Computed values

r²SCAN gives ScAlAs₂S₈ in #81 a cell volume per atom of 26 A^3/atom. vdW-DF2 gives Au8Al in I4/mmm a cell volume per atom of 20 A^3/atom. PET-OMat-S (machine-learned potential) predicts that V2MoAu in P4/nmm has a cell volume per atom of 15 A^3/atom. r²SCAN predicts that BaAg₂HfSe₄ in #23 has a cell volume per atom of 28 A^3/atom.